{"compound": "AgGe2As3", "space_group": "#9", "method": "r2SCAN+rVV10", "Wulff shape elongation": 1.01, "ECS flatness": 1.154, "fraction of the Wulff shape covered by the predominant {hkl} family [%]": 30, "mean surface energy of the equilibrium morphology [J/m2]": 0.65, "5 nm particle formation energy [eV/atom]": 0.157, "equilibrium morphology sphericity": 0.94}
{"compound": "corundum-type Ga2O3", "method": "r2SCAN+U", "remark": "with most of the surface rearranged", "Wulff shape elongation": 1, "ECS flatness": 1.15, "mean surface energy of the equilibrium morphology [J/m2]": 1.43, "5 nm particle formation energy [eV/atom]": -2.048, "equilibrium morphology sphericity": 0.94}